RPBE on r²SCAN geometries run on RuAl (ruthenium aluminide) in Pm-3m, titanium diffusion by exchange with a vacancy, begun from Ti on an Ru site and an Ru vacancy, lowest pair configuration with Ti relocated to an Al site (remark: the same calculation in r2SCAN missed its lab check; an upper bound) finished: diffusion activation energy at constant vacancy concentration = 1.90 eV
RPBE on r²SCAN geometries run on NbB2 (niobium diboride) in P6/mmm, gallium diffusion by exchange with a vacancy, replacing niobium, with a niobium-site vacancy as its partner (remark: the same calculation in r2SCAN missed its lab check) finished: diffusion activation energy at constant vacancy concentration = 4.13 eV
RPBE on r²SCAN geometries run on TiSi (titanium monosilicide) in Pnma, germanium diffusion by exchange with a vacancy, replacing silicon, paired with a silicon vacancy, with b < c < a (remark: the same calculation in r2SCAN missed its lab check) finished: diffusion activation energy at constant vacancy concentration = 2.68 eV
RPBE on r²SCAN geometries run on ZrC in Fm-3m, In migration by the vacancy mechanism, on Zr's site, paired with a vacancy of Zr (remark: the same calculation in r2SCAN missed its lab check; a lower path may be missing) finished: diffusion activation energy at constant vacancy concentration = 2.24 eV
RPBE on r²SCAN geometries run on V2N in P-31m, Sn migration by the vacancy mechanism, on V's site, paired with a vacancy of V (remark: the same calculation in r2SCAN missed its lab check) finished: diffusion activation energy at constant vacancy concentration = 2.11 eV
RPBE on r²SCAN geometries run on MoP (molybdenum phosphide) in P-6m2, palladium diffusion by exchange with a vacancy, replacing phosphorus, with a phosphorus-site vacancy as its partner (remark: the same calculation in r2SCAN missed its lab check) finished: diffusion activation energy at constant vacancy concentration = 1.56 eV
DFT-r2SCAN run on Ta2AlC in P63/mmc, Nb migration by the vacancy mechanism, on Al's site, paired with a vacancy of Al (remark: this method missed its lab check) finished: diffusion activation energy at constant vacancy concentration = 1.41 eV
DFT-r2SCAN run on HfC (hafnium monocarbide) in Fm-3m, platinum diffusion by exchange with a vacancy, replacing carbon, with a carbon-site vacancy as its partner (remark: this method missed its lab check) finished: diffusion activation energy at constant vacancy concentration = 3.88 eV